Relaxed structures from a DFT study of these cases:
- O on C's site with added H near the interface of SiO2 on 4H-SiC(11-20)
- O on C's site near the interface of SiO2 on 4H-SiC(11-20)

They can include metastable forms and reference structures, such as a clean host or a free molecule. Learned potentials proposed many of the starting structures, and made any amorphous part.

A periodic cell (C79H5O58Si106, charge +3), relaxed in r2SCAN:
248
Lattice="10.6618 0 0 0 10.0772 0 0.455 0.5969 26.1351" pbc="T T T"
C 8.102 2.125 0.51
Si 2.802 0.174 0.605
C 2.822 2.092 0.577
Si 6.34 7.636 0.645
C 6.417 9.53 0.6
Si 8.117 0.226 0.694
Si 6.329 2.736 0.749
Si 4.57 5.201 0.699
C 4.55 7.091 0.652
C 10.049 7.235 0.735
C 1.086 9.528 0.748
Si 1.019 2.648 0.752
C 0.931 4.544 0.766
C 6.334 4.607 0.801
Si 9.92 5.367 0.763
Si 1.175 7.684 0.871
Si 5.444 0.164 2.139
Si 9.018 2.743 2.111
Si 0.121 0.188 2.204
C 5.459 2.051 2.248
Si 3.696 2.683 2.164
C 3.682 4.566 2.23
C 7.266 7.12 2.215
Si 3.715 7.727 2.232
Si 9.042 7.785 2.215
C 3.672 9.63 2.188
C 9.01 9.671 2.219
C 0.116 2.07 2.253
C 9.024 4.633 2.256
Si 1.909 5.177 2.267
Si 7.246 5.236 2.286
C 1.98 7.046 2.364
Si 2.795 0.182 3.724
Si 8.121 0.209 3.735
C 2.79 2.073 3.733
C 8.13 2.101 3.712
Si 6.374 7.746 3.745
C 6.352 9.629 3.718
Si 1.009 2.694 3.772
Si 6.348 2.695 3.76
C 1.012 4.575 3.809
C 6.344 4.585 3.805
Si 4.574 5.212 3.76
Si 9.905 5.226 3.783
C 4.607 7.112 3.772
C 9.909 7.127 3.779
Si 1.028 7.733 3.8
C 1.022 9.623 3.756
Si 0.124 0.182 5.28
Si 5.459 0.18 5.26
C 0.123 2.072 5.318
C 5.459 2.072 5.311
Si 3.682 2.697 5.268
Si 9.012 2.706 5.267
C 3.682 4.586 5.315
C 9.012 4.592 5.325
Si 1.908 5.215 5.314
Si 7.238 5.22 5.313
C 1.915 7.111 5.342
C 7.245 7.116 5.311
Si 3.689 7.739 5.282
Si 9.014 7.747 5.294
C 3.683 9.625 5.286
C 9.007 9.637 5.294
Si 2.787 0.186 6.802
Si 8.12 0.186 6.816
C 2.79 2.077 6.832
C 8.121 2.077 6.834
Si 1.011 2.7 6.837
Si 6.346 2.698 6.832
Si 4.575 5.213 6.834
Si 9.902 5.219 6.839
C 4.579 7.11 6.845
Si 1.012 7.741 6.835
Si 6.354 7.742 6.825
C 1.012 9.628 6.842
C 6.343 9.627 6.831
C 1.016 4.586 6.867
C 6.347 4.587 6.865
C 9.902 7.116 6.854
Si 3.667 7.747 8.323
C 5.452 2.073 8.396
C 10.782 2.076 8.402
Si 3.68 2.701 8.351
Si 9.004 2.698 8.363
C 3.683 4.59 8.4
C 9.013 4.586 8.392
Si 1.904 5.212 8.381
Si 7.24 5.214 8.377
C 1.903 7.112 8.396
C 7.234 7.112 8.395
Si 9.007 7.74 8.364
C 3.675 9.628 8.374
C 9.002 9.626 8.381
Si 5.457 10.26 8.353
Si 10.774 10.264 8.355
C 2.786 2.089 9.915
C 8.112 2.07 9.926
Si 0.996 2.698 9.932
Si 6.34 2.69 9.921
C 1.023 4.585 9.946
C 6.35 4.583 9.941
Si 4.582 5.203 9.916
Si 9.901 5.205 9.91
C 4.589 7.106 9.925
C 9.889 7.104 9.931
Si 0.982 7.746 9.879
Si 6.365 7.747 9.909
C 1 9.632 9.922
C 6.335 9.624 9.925
Si 2.763 10.286 9.861
Si 8.116 10.256 9.902
Si 3.528 7.842 11.166
Si 3.675 2.697 11.435
Si 5.458 10.258 11.446
Si 10.758 10.259 11.446
C 5.442 2.067 11.501
C 10.762 2.073 11.511
Si 8.99 2.685 11.454
C 3.71 4.615 11.501
C 9.022 4.577 11.463
Si 1.918 5.197 11.464
Si 7.248 5.19 11.457
C 1.913 7.1 11.456
C 7.222 7.091 11.483
Si 9.034 7.734 11.464
C 3.666 9.631 11.472
C 8.991 9.614 11.462
C 2.728 2.071 12.922
Si 2.682 10.314 12.934
C 8.08 2.033 13.009
Si 6.338 2.674 13.049
C 1.066 4.604 13.032
C 6.383 4.574 13.039
Si 9.936 5.218 12.97
C 9.955 7.106 13.005
Si 1.059 7.736 12.987
Si 6.475 7.73 13.03
C 0.984 9.61 12.996
C 6.296 9.589 13.01
Si 8.111 10.214 13.004
Si 0.988 2.723 13.052
Si 4.612 5.054 13.065
O 4.737 6.919 13.246
H 3.882 8.744 13.636
C 3.74 9.574 14.396
Si 3.57 2.569 14.466
Si 8.973 2.718 14.463
C 9.051 4.599 14.49
Si 7.313 5.258 14.531
C 2.062 7.103 14.502
C 7.299 7.131 14.55
Si 9.065 7.683 14.55
C 9.018 9.54 14.508
Si 10.716 10.235 14.506
C 5.362 2.022 14.587
C 10.721 2.037 14.592
C 3.735 4.482 14.626
Si 1.956 5.223 14.58
Si 5.516 10.229 14.599
Si 3.821 7.464 14.742
H 8.534 9.924 15.416
H 2.861 2.034 15.647
O 3.263 8.998 15.659
O 0.972 4.997 15.835
O 9.792 6.914 15.847
O 0.749 9.536 15.819
O 5.439 2.637 15.913
O 6.465 4.927 15.874
Si 10.028 5.276 15.946
O 4.887 7.101 15.867
O 6.154 9.403 15.854
O 8.441 2.318 15.968
O 0.326 2.407 16.001
Si 1.681 8.247 15.958
Si 5.011 4.237 16.07
Si 6.403 7.779 16.065
Si 9.668 2.766 16.981
O 9.591 4.396 17.23
O 1.636 7.516 17.349
O 4.358 4.606 17.462
O 7.086 7.448 17.464
O 9.663 2.011 18.357
Si 4.564 4.277 19.049
Si 1.737 7.771 18.983
Si 7.219 8.101 18.988
O 8.633 8.889 19.001
O 3.312 8.071 19.124
O 5.868 8.984 19.09
O 3.942 2.839 19.312
O 0.633 8.901 19.316
O 6.142 4.277 19.351
O 3.801 10.446 19.588
Si 4.428 9.006 19.834
O 3.798 5.379 19.91
O 1.431 6.46 19.869
Si 9.329 2.09 19.953
Si 9.864 9.2 20.039
O 7.777 2.418 20.176
O 7.24 7.058 20.193
Si 3.306 1.715 20.263
O 1.707 1.909 20.257
O 9.732 0.649 20.506
O 10.202 3.207 20.708
Si 6.883 3.663 20.669
Si 2.5 5.68 20.832
Si 1.015 2.934 21.306
O 1.816 4.337 21.367
O 7.749 4.828 21.351
O 9.757 8.361 21.396
O 4.598 8.597 21.375
Si 7.202 6.313 21.641
O 5.775 3.225 21.73
O 3.713 1.74 21.818
O 3.031 6.587 22.061
O 5.678 6.339 22.191
Si 4.429 7.349 22.399
Si 4.999 2.181 22.675
O 1.009 2.279 22.79
O 8.148 6.968 22.768
Si 9.013 8.332 22.832
O 5.917 0.904 22.968
O 8.011 9.561 23.116
Si 7.209 0.649 23.907
O 8.083 2.021 23.913
O 4.433 7.917 23.903
O 4.543 2.89 24.039
O 10.043 3.777 24.033
O 10.162 8.274 23.97
Si 0.855 3.128 24.158
O 2.224 4.015 24.329
O 7.587 4.561 24.424
Si 8.644 3.305 24.724
Si 3.64 3.671 25.107
Si 3.966 8.367 25.369
Si 10.31 8.99 25.399
O 6.481 10.468 25.366
O 4.315 5.102 25.52
Si 7.768 5.801 25.485
O 7.449 7.427 25.457
O 0.976 9.965 25.524
O 3.877 10.005 25.475
O 9.153 10.12 25.515
O 0.752 2.457 25.635
H 6.008 2.879 25.731
O 9.376 5.658 25.668
O 2.48 7.753 25.696
H 1.913 5.536 26.029

A periodic cell (C79H5O58Si106, charge +2, net moment 1 μB), relaxed in r2SCAN:
248
Lattice="10.6618 0 0 0 10.0772 0 0.455 0.5969 26.1351" pbc="T T T"
C 8.1 2.131 0.511
Si 2.816 0.195 0.6
C 2.823 2.105 0.578
C 4.547 7.097 0.646
Si 6.341 7.638 0.647
C 6.423 9.533 0.597
Si 8.12 0.235 0.699
Si 6.326 2.742 0.749
Si 4.568 5.207 0.701
C 10.04 7.234 0.733
C 1.077 9.541 0.72
Si 1.018 2.651 0.75
C 0.929 4.548 0.77
C 6.333 4.614 0.8
Si 9.911 5.357 0.771
Si 1.159 7.655 0.883
Si 5.45 0.171 2.143
Si 9.012 2.741 2.119
Si 0.113 0.183 2.241
C 5.46 2.058 2.247
Si 3.695 2.691 2.174
C 3.683 4.576 2.231
C 7.266 7.121 2.212
Si 3.723 7.733 2.234
Si 9.036 7.783 2.231
C 3.67 9.635 2.179
C 9.013 9.671 2.22
C 0.121 2.065 2.251
C 9.025 4.632 2.26
Si 1.906 5.176 2.277
Si 7.241 5.236 2.292
C 1.982 7.058 2.368
Si 2.806 0.188 3.737
C 2.795 2.079 3.734
C 8.133 2.103 3.713
C 6.355 9.632 3.711
Si 8.123 0.213 3.754
Si 1.015 2.696 3.786
Si 6.347 2.7 3.77
C 1.015 4.579 3.812
C 6.348 4.588 3.806
Si 4.575 5.219 3.774
Si 9.905 5.226 3.799
C 4.608 7.117 3.767
C 9.914 7.129 3.776
Si 1.034 7.734 3.824
Si 6.377 7.747 3.754
C 1.03 9.624 3.757
Si 0.132 0.188 5.307
Si 5.466 0.186 5.275
C 0.128 2.076 5.32
C 5.464 2.077 5.309
Si 3.686 2.703 5.285
Si 9.015 2.712 5.283
C 3.688 4.592 5.317
C 9.017 4.597 5.328
Si 1.913 5.219 5.336
Si 7.239 5.225 5.328
C 1.924 7.115 5.346
C 7.252 7.121 5.303
Si 3.701 7.742 5.301
Si 9.023 7.749 5.311
C 3.691 9.63 5.282
C 9.014 9.641 5.292
Si 2.802 0.187 6.824
Si 8.129 0.192 6.836
C 2.797 2.082 6.83
C 8.127 2.084 6.834
Si 6.349 2.706 6.847
C 4.589 7.118 6.841
Si 6.364 7.747 6.834
C 1.023 9.634 6.844
C 6.354 9.634 6.823
Si 1.018 2.705 6.858
C 1.022 4.593 6.873
C 6.352 4.594 6.866
Si 4.578 5.223 6.856
Si 9.908 5.227 6.859
C 9.916 7.124 6.851
Si 1.03 7.745 6.865
Si 5.463 0.191 8.366
Si 10.791 0.191 8.384
C 5.458 2.084 8.392
C 10.786 2.084 8.404
Si 3.68 2.71 8.369
Si 9.012 2.71 8.38
C 3.687 4.597 8.406
C 9.018 4.598 8.396
Si 1.91 5.224 8.408
Si 7.244 5.227 8.394
C 1.923 7.12 8.401
C 7.259 7.122 8.375
Si 3.696 7.743 8.363
Si 9.034 7.749 8.384
C 3.688 9.631 8.366
C 9.018 9.636 8.377
C 2.776 2.081 9.892
C 8.119 2.086 9.926
Si 1.004 2.713 9.949
Si 6.345 2.709 9.933
C 6.352 4.598 9.94
Si 9.904 5.228 9.932
C 4.605 7.112 9.911
C 9.933 7.123 9.93
Si 1.048 7.749 9.932
Si 6.379 7.754 9.894
C 1.017 9.637 9.927
C 6.352 9.638 9.909
Si 2.781 10.283 9.884
Si 8.131 10.27 9.915
C 1.019 4.601 9.957
Si 4.578 5.209 9.953
Si 3.707 7.836 11.333
Si 3.651 2.655 11.434
C 7.268 7.127 11.437
C 3.677 9.669 11.417
Si 5.461 10.292 11.44
C 5.443 2.088 11.481
C 10.77 2.094 11.516
Si 8.999 2.719 11.463
C 3.674 4.534 11.482
C 9.008 4.604 11.47
Si 1.926 5.213 11.497
Si 7.219 5.224 11.479
C 1.989 7.12 11.485
Si 9.063 7.755 11.462
C 9.015 9.643 11.455
Si 10.788 10.272 11.472
O 4.77 7.59 12.735
C 2.731 2.012 12.93
Si 6.485 7.872 12.916
C 8.087 2.088 13.002
C 6.304 4.59 13.042
Si 9.933 5.239 12.988
C 9.955 7.122 13.006
Si 1.073 7.742 13.02
C 0.996 9.616 13.009
C 6.36 9.704 12.978
Si 2.752 10.228 12.974
Si 8.127 10.282 12.995
Si 1.014 2.726 13.072
Si 6.318 2.677 13.053
C 1.069 4.621 13.065
Si 4.454 4.827 13.154
H 3.876 6.116 13.502
Si 3.856 7.657 14.312
C 3.74 9.488 14.444
Si 3.509 2.416 14.541
Si 8.972 2.753 14.461
C 9.001 4.631 14.489
Si 7.242 5.297 14.503
C 2.089 7.17 14.512
C 7.237 7.166 14.457
Si 9.016 7.718 14.527
C 8.998 9.574 14.481
Si 10.716 10.223 14.53
C 5.356 1.997 14.607
C 10.718 2.048 14.603
Si 1.96 5.27 14.648
Si 5.474 10.199 14.581
C 3.613 4.258 14.747
H 8.506 9.954 15.385
O 4.794 7.177 15.56
H 2.847 1.719 15.657
O 6.377 4.981 15.847
O 3.134 9.391 15.789
O 6.18 9.423 15.841
O 5.513 2.615 15.918
O 0.897 5.092 15.854
Si 9.954 5.333 15.946
O 9.641 6.946 15.869
O 0.621 9.458 15.854
O 8.44 2.34 15.967
O 0.325 2.456 16.006
Si 6.292 7.783 15.957
Si 1.82 8.373 15.963
Si 4.968 4.187 16.06
Si 9.659 2.811 16.966
O 9.543 4.431 17.236
O 1.677 7.559 17.331
O 6.893 7.424 17.414
O 4.362 4.58 17.48
O 9.658 2.058 18.352
Si 1.731 7.749 18.942
Si 7.145 8.071 18.912
O 8.598 8.804 18.943
Si 4.562 4.249 19.046
O 5.847 9.021 19.119
O 3.31 8 19.198
O 4.013 2.778 19.316
O 0.618 8.869 19.316
O 6.134 4.298 19.38
O 3.696 10.397 19.618
O 1.401 6.432 19.83
Si 4.403 8.992 19.844
Si 9.3 2.074 19.929
O 3.756 5.294 19.943
Si 9.824 9.157 19.973
O 7.171 7.042 20.15
O 1.703 1.967 20.248
O 7.752 2.41 20.188
Si 3.293 1.707 20.256
O 9.673 0.608 20.439
Si 6.88 3.669 20.676
O 10.155 3.163 20.753
Si 2.456 5.679 20.817
Si 0.985 2.95 21.312
O 1.733 4.376 21.419
O 7.744 4.838 21.362
O 9.722 8.357 21.368
O 4.604 8.614 21.4
Si 7.165 6.322 21.603
O 3.701 1.745 21.817
O 5.787 3.234 21.762
O 3 6.602 22.038
O 5.649 6.327 22.186
Si 4.404 7.345 22.382
Si 4.986 2.186 22.667
O 8.097 6.994 22.746
O 1.012 2.274 22.798
Si 8.989 8.337 22.798
O 5.896 0.904 22.977
O 8.015 9.58 23.126
Si 7.195 0.659 23.897
O 8.074 2.027 23.92
O 4.406 7.896 23.903
O 4.528 2.88 24.045
O 10.043 3.783 24.043
O 10.14 8.275 23.956
Si 0.857 3.135 24.151
O 2.217 4.031 24.339
O 7.587 4.568 24.426
Si 8.64 3.311 24.721
Si 3.638 3.68 25.103
Si 3.963 8.366 25.362
Si 10.28 8.961 25.394
O 6.483 10.467 25.366
O 4.314 5.109 25.52
Si 7.765 5.808 25.483
O 7.455 7.436 25.458
O 3.862 10.007 25.469
O 9.183 10.141 25.522
O 0.76 2.455 25.629
O 0.971 9.97 25.552
H 6.011 2.886 25.726
O 9.375 5.668 25.668
O 2.462 7.772 25.696
H 1.909 5.536 26.03

A periodic cell (C79H5O58Si106, net moment 1 μB), relaxed in r2SCAN:
248
Lattice="10.6618 0 0 0 10.0772 0 0.455 0.5969 26.1351" pbc="T T T"
C 8.112 2.118 0.518
Si 2.812 0.16 0.616
C 2.831 2.083 0.586
C 6.428 9.523 0.612
Si 8.129 0.215 0.708
Si 4.58 5.193 0.717
C 4.56 7.082 0.655
C 10.056 7.227 0.733
Si 6.352 7.628 0.659
C 1.092 9.519 0.749
Si 1.028 2.641 0.772
Si 6.338 2.729 0.766
C 0.942 4.536 0.777
C 6.345 4.601 0.813
Si 9.929 5.357 0.781
Si 1.181 7.675 0.883
Si 9.029 2.736 2.135
Si 0.135 0.178 2.22
Si 5.457 0.156 2.158
Si 3.706 2.675 2.185
C 3.693 4.559 2.238
C 7.278 7.114 2.218
Si 3.727 7.719 2.248
Si 9.055 7.777 2.229
C 3.683 9.623 2.189
C 9.023 9.665 2.223
C 5.47 2.045 2.255
C 0.127 2.062 2.262
C 9.035 4.627 2.266
Si 1.92 5.17 2.287
Si 7.257 5.23 2.306
C 1.99 7.04 2.367
Si 2.81 0.174 3.743
C 2.803 2.067 3.738
C 8.142 2.096 3.718
C 6.366 9.624 3.72
Si 8.137 0.203 3.755
Si 1.021 2.688 3.794
Si 6.359 2.69 3.782
C 1.025 4.569 3.817
C 6.357 4.58 3.812
Si 4.586 5.208 3.783
Si 9.918 5.221 3.805
C 4.62 7.107 3.773
C 9.924 7.123 3.78
Si 1.045 7.728 3.821
Si 6.387 7.74 3.762
C 1.036 9.617 3.759
Si 0.144 0.175 5.306
Si 5.473 0.176 5.283
C 0.136 2.066 5.324
C 5.472 2.069 5.315
Si 3.693 2.693 5.292
Si 9.025 2.702 5.291
C 3.696 4.583 5.321
C 9.026 4.59 5.331
Si 1.921 5.212 5.34
Si 7.25 5.218 5.336
C 1.931 7.108 5.345
C 7.261 7.114 5.308
Si 3.71 7.733 5.311
Si 9.032 7.744 5.315
C 3.698 9.621 5.284
C 9.024 9.634 5.296
Si 2.815 0.179 6.829
Si 8.138 0.181 6.837
C 2.804 2.074 6.832
C 8.134 2.077 6.838
C 4.591 7.114 6.85
Si 6.365 7.739 6.842
C 1.033 9.626 6.849
C 6.364 9.627 6.828
Si 1.026 2.695 6.861
Si 6.357 2.699 6.855
C 1.03 4.58 6.873
C 6.36 4.588 6.87
Si 4.585 5.222 6.862
Si 9.919 5.221 6.863
C 9.924 7.117 6.852
Si 1.04 7.736 6.866
C 5.47 2.079 8.399
C 10.795 2.079 8.405
Si 3.686 2.695 8.378
Si 9.023 2.703 8.384
C 3.696 4.585 8.405
C 9.028 4.592 8.398
Si 1.918 5.215 8.408
Si 7.254 5.223 8.398
C 1.925 7.102 8.391
C 7.267 7.117 8.377
Si 3.69 7.749 8.399
Si 9.042 7.744 8.387
C 3.707 9.632 8.359
C 9.024 9.631 8.378
Si 5.472 10.262 8.368
Si 10.798 10.263 8.39
C 2.783 2.055 9.892
C 8.134 2.08 9.93
Si 1.02 2.7 9.95
Si 6.359 2.702 9.939
C 6.368 4.587 9.943
Si 4.594 5.198 9.95
Si 9.917 5.232 9.93
C 4.638 7.086 9.906
C 9.944 7.124 9.926
Si 6.389 7.745 9.902
Si 1.085 7.756 9.932
C 1.013 9.641 9.932
C 6.361 9.634 9.919
Si 2.796 10.228 9.893
Si 8.144 10.262 9.918
C 1.026 4.589 9.955
Si 3.609 7.884 11.189
Si 3.66 2.638 11.425
C 7.284 7.129 11.443
C 5.459 2.087 11.485
C 10.782 2.095 11.523
Si 9.014 2.718 11.465
C 3.681 4.51 11.461
C 9.021 4.605 11.472
Si 1.935 5.203 11.492
Si 7.23 5.23 11.478
C 1.958 7.095 11.489
Si 9.075 7.755 11.459
C 9.028 9.642 11.462
C 3.702 9.692 11.454
Si 5.476 10.289 11.459
Si 10.798 10.272 11.47
O 4.821 7.579 12.79
C 2.742 2.019 12.936
Si 6.497 7.875 12.924
C 8.101 2.094 13.006
C 6.309 4.606 13.042
Si 9.95 5.242 12.984
C 9.968 7.124 13.011
Si 1.086 7.74 13.017
C 1.014 9.618 13.011
C 6.387 9.71 12.99
Si 2.775 10.234 12.99
Si 8.144 10.281 12.997
Si 1.029 2.725 13.075
Si 6.328 2.685 13.056
C 1.084 4.618 13.069
Si 4.448 4.851 13.125
H 3.756 6.108 13.365
Si 3.89 7.676 14.263
Si 3.533 2.429 14.534
Si 8.987 2.755 14.458
C 9.017 4.633 14.49
Si 7.255 5.308 14.499
C 2.119 7.182 14.507
C 7.266 7.173 14.468
Si 9.034 7.723 14.527
C 3.755 9.501 14.461
C 9.02 9.58 14.488
Si 10.736 10.222 14.528
C 5.37 2.006 14.601
C 10.73 2.047 14.605
Si 1.988 5.284 14.636
Si 5.484 10.208 14.577
C 3.64 4.276 14.739
H 8.527 9.959 15.392
O 4.803 7.176 15.539
H 2.866 1.752 15.66
O 0.922 5.099 15.847
O 3.159 9.398 15.816
O 6.19 9.428 15.845
O 5.527 2.625 15.927
O 6.399 4.991 15.853
Si 9.979 5.34 15.934
O 9.668 6.951 15.875
Si 6.296 7.786 15.94
O 0.646 9.46 15.857
O 8.454 2.351 15.973
O 0.342 2.457 16.015
Si 4.988 4.193 16.045
Si 1.853 8.377 15.951
Si 9.677 2.823 16.959
O 9.573 4.443 17.236
O 1.696 7.563 17.329
O 6.883 7.431 17.415
O 4.384 4.584 17.476
O 9.665 2.078 18.355
Si 1.744 7.744 18.933
Si 7.148 8.071 18.904
O 8.603 8.803 18.947
Si 4.578 4.244 19.034
O 5.859 9.029 19.137
O 3.32 7.996 19.212
O 4.021 2.775 19.314
O 0.626 8.857 19.322
O 6.147 4.282 19.384
O 3.7 10.394 19.624
O 1.418 6.423 19.82
Si 9.316 2.077 19.929
O 3.774 5.285 19.942
Si 4.411 8.991 19.854
Si 9.832 9.152 19.975
O 7.176 7.035 20.139
O 7.768 2.405 20.204
Si 3.307 1.708 20.262
O 1.717 1.966 20.26
O 9.693 0.609 20.428
Si 6.89 3.663 20.685
O 10.171 3.161 20.761
Si 2.473 5.675 20.811
Si 0.999 2.948 21.326
O 1.748 4.375 21.417
O 7.753 4.84 21.358
O 9.727 8.36 21.372
O 4.609 8.618 21.411
Si 7.173 6.324 21.597
O 3.724 1.742 21.819
O 5.799 3.233 21.771
O 3.012 6.602 22.031
O 5.654 6.326 22.173
Si 4.413 7.346 22.392
Si 5.003 2.183 22.684
O 8.102 6.998 22.734
O 1.028 2.272 22.806
Si 8.997 8.34 22.809
O 5.915 0.904 22.986
O 8.016 9.581 23.115
Si 7.212 0.654 23.92
O 8.086 2.027 23.923
O 4.42 7.885 23.91
O 10.053 3.768 24.044
O 10.142 8.273 23.958
O 4.536 2.878 24.051
Si 0.869 3.124 24.172
O 2.233 4.016 24.341
O 7.603 4.562 24.432
Si 8.654 3.303 24.744
Si 3.646 3.663 25.128
Si 3.972 8.351 25.379
Si 10.311 8.978 25.398
O 6.489 10.464 25.375
O 4.329 5.093 25.529
Si 7.778 5.795 25.504
O 7.46 7.42 25.463
O 0.976 9.956 25.52
O 3.881 9.991 25.475
O 9.157 10.114 25.518
O 0.765 2.451 25.644
H 6.025 2.883 25.738
O 9.388 5.65 25.678
O 2.483 7.744 25.701
H 1.924 5.53 26.042

A periodic cell (C79H5O58Si106, charge -1), relaxed in r2SCAN:
248
Lattice="10.6618 0 0 0 10.0772 0 0.455 0.5969 26.1351" pbc="T T T"
C 8.116 2.13 0.511
Si 2.824 0.171 0.603
C 2.84 2.093 0.575
C 4.572 7.095 0.632
C 6.438 9.538 0.626
Si 8.139 0.23 0.71
Si 4.589 5.203 0.695
C 10.071 7.237 0.725
Si 6.365 7.642 0.653
C 1.104 9.528 0.736
Si 1.038 2.651 0.766
Si 6.346 2.745 0.757
C 0.955 4.548 0.764
C 6.357 4.617 0.799
Si 9.942 5.369 0.768
Si 1.195 7.685 0.871
Si 9.043 2.748 2.126
Si 0.152 0.191 2.211
Si 5.474 0.169 2.16
C 5.484 2.058 2.245
Si 3.72 2.688 2.172
C 3.71 4.572 2.22
C 7.298 7.127 2.205
Si 3.746 7.731 2.229
Si 9.074 7.79 2.221
C 3.7 9.636 2.172
C 9.042 9.678 2.216
C 0.142 2.075 2.257
C 9.052 4.64 2.252
Si 1.937 5.182 2.274
Si 7.274 5.244 2.293
C 2.009 7.053 2.352
Si 2.831 0.189 3.729
Si 8.159 0.216 3.749
C 2.822 2.081 3.724
C 8.162 2.11 3.707
C 4.644 7.12 3.748
Si 6.412 7.754 3.75
C 1.059 9.63 3.745
C 6.389 9.637 3.712
Si 1.041 2.702 3.787
Si 6.38 2.704 3.771
C 1.047 4.584 3.804
C 6.379 4.594 3.796
Si 4.608 5.221 3.766
Si 9.94 5.234 3.793
C 9.948 7.136 3.765
Si 1.069 7.741 3.811
Si 0.17 0.191 5.298
Si 5.501 0.191 5.272
C 0.162 2.083 5.315
C 5.497 2.084 5.3
Si 3.718 2.708 5.28
Si 9.051 2.717 5.283
C 3.722 4.598 5.3
C 9.053 4.604 5.316
Si 1.948 5.226 5.33
Si 7.277 5.231 5.323
C 1.961 7.123 5.331
C 7.293 7.127 5.286
Si 3.738 7.748 5.287
Si 9.063 7.757 5.303
C 3.726 9.637 5.261
C 9.052 9.648 5.282
Si 2.842 0.194 6.81
Si 8.171 0.198 6.829
C 2.833 2.089 6.814
C 8.165 2.093 6.824
Si 6.387 2.713 6.846
Si 4.617 5.231 6.845
C 4.632 7.125 6.808
C 9.96 7.131 6.832
Si 6.407 7.754 6.824
C 1.064 9.642 6.831
C 6.396 9.642 6.807
Si 1.056 2.712 6.857
C 1.061 4.601 6.86
C 6.392 4.602 6.851
Si 9.949 5.235 6.853
Si 1.074 7.753 6.863
Si 3.746 7.751 8.344
C 3.734 9.641 8.325
Si 0.178 0.197 8.384
Si 5.508 0.197 8.357
C 0.168 2.093 8.396
C 5.501 2.093 8.378
Si 3.721 2.717 8.364
Si 9.055 2.718 8.379
C 3.73 4.603 8.379
C 9.062 4.607 8.381
Si 1.955 5.234 8.404
Si 7.287 5.238 8.388
C 1.972 7.13 8.389
C 7.309 7.131 8.35
Si 9.085 7.758 8.376
C 9.066 9.646 8.358
C 2.824 2.088 9.874
C 8.165 2.096 9.912
Si 6.388 2.721 9.931
C 1.066 4.613 9.942
C 6.398 4.611 9.921
Si 4.62 5.23 9.936
Si 9.955 5.24 9.924
C 4.644 7.124 9.851
C 10.001 7.134 9.902
Si 6.424 7.758 9.883
C 1.074 9.648 9.912
C 6.405 9.648 9.882
Si 2.841 10.285 9.864
Si 8.182 10.277 9.905
Si 1.057 2.722 9.951
Si 1.116 7.759 9.951
Si 3.702 2.676 11.43
C 3.723 4.544 11.444
C 7.363 7.146 11.396
Si 3.808 7.832 11.364
Si 9.127 7.766 11.434
C 3.731 9.677 11.353
C 9.089 9.657 11.424
Si 5.507 10.294 11.426
C 5.492 2.102 11.462
C 10.823 2.105 11.509
Si 9.052 2.727 11.458
C 9.056 4.611 11.451
Si 1.986 5.237 11.492
Si 7.267 5.256 11.467
C 2.051 7.138 11.505
Si 10.86 10.277 11.478
O 4.937 7.462 12.507
C 2.783 2.024 12.905
Si 6.48 7.87 12.866
C 6.445 9.71 12.928
C 8.132 2.104 12.982
Si 6.352 2.726 13.037
C 6.324 4.642 13.015
Si 9.987 5.249 12.969
C 10.009 7.129 12.972
C 1.067 9.624 13.01
Si 2.856 10.214 12.963
Si 8.182 10.285 12.959
Si 1.083 2.736 13.071
C 1.123 4.638 13.051
Si 4.444 4.987 13.131
Si 1.147 7.755 13.078
H 3.725 6.226 13.392
C 3.843 9.64 14.304
Si 9.019 2.748 14.443
C 7.272 7.182 14.422
C 9.064 9.576 14.442
Si 3.572 2.412 14.52
C 9.032 4.63 14.467
Si 7.262 5.324 14.478
Si 9.041 7.721 14.461
Si 5.492 10.225 14.499
Si 10.793 10.204 14.542
C 5.417 2.038 14.563
C 10.769 2.039 14.605
Si 2.039 5.311 14.637
C 3.672 4.285 14.709
C 1.995 7.205 14.682
Si 3.543 8.196 15.229
H 8.55 9.946 15.337
H 2.879 1.842 15.686
O 4.838 7.273 15.675
O 0.933 5.007 15.811
O 6.402 5.021 15.839
O 9.698 6.94 15.803
O 6.263 9.478 15.773
O 5.577 2.644 15.902
Si 10.005 5.317 15.904
Si 6.348 7.841 15.906
O 0.609 9.468 15.931
O 8.484 2.342 15.961
O 0.369 2.424 16.026
Si 4.997 4.2 16.011
Si 1.397 8.078 16.275
O 2.892 8.567 16.703
Si 9.706 2.811 16.947
O 9.585 4.434 17.218
O 4.351 4.561 17.443
O 7.007 7.482 17.366
O 0.922 7.265 17.613
O 9.707 2.085 18.365
Si 7.038 8.083 18.878
Si 4.424 4.283 19.014
O 5.587 8.797 19.025
O 8.38 9.002 19.027
Si 1.367 7.681 19.112
O 3.965 2.784 19.335
O 2.953 7.956 19.29
O 5.962 4.448 19.47
O 0.425 8.958 19.451
O 3.613 10.375 19.562
O 3.483 5.299 19.829
Si 4.163 8.897 19.778
Si 9.251 2.167 19.906
O 7.699 2.561 20.031
Si 9.622 9.275 20.049
O 7.181 7.075 20.139
Si 3.244 1.679 20.235
O 1.121 6.454 20.154
O 1.652 1.943 20.274
O 9.511 0.721 20.537
Si 6.799 3.736 20.65
O 10.123 3.203 20.786
Si 2.325 5.658 20.897
Si 0.939 2.907 21.355
O 7.7 4.863 21.356
O 9.554 8.423 21.406
O 4.432 8.585 21.351
O 1.716 4.307 21.52
Si 7.137 6.353 21.584
O 3.692 1.699 21.791
O 5.786 3.194 21.761
O 5.609 6.351 22.128
O 2.982 6.511 22.112
Si 4.35 7.339 22.373
Si 4.958 2.163 22.657
O 0.975 2.208 22.831
O 8.039 6.979 22.778
Si 8.91 8.335 22.865
O 5.861 0.889 23.007
O 7.928 9.556 23.204
Si 7.154 0.676 23.945
O 8.049 2.033 23.919
O 4.418 7.909 23.883
O 4.508 2.881 24.022
O 10.044 3.758 24.043
O 10.106 8.274 23.965
Si 0.854 3.1 24.174
O 2.214 4 24.339
O 7.605 4.571 24.427
Si 8.641 3.303 24.735
Si 3.64 3.668 25.112
Si 3.98 8.364 25.358
Si 10.314 8.99 25.395
O 6.466 10.513 25.414
O 4.331 5.097 25.511
Si 7.791 5.809 25.49
O 7.478 7.436 25.459
O 0.987 9.96 25.505
O 3.882 10.003 25.457
O 9.169 10.134 25.522
O 0.757 2.451 25.657
H 6.026 2.916 25.726
O 9.402 5.665 25.662
O 2.494 7.752 25.688
H 1.936 5.538 26.027
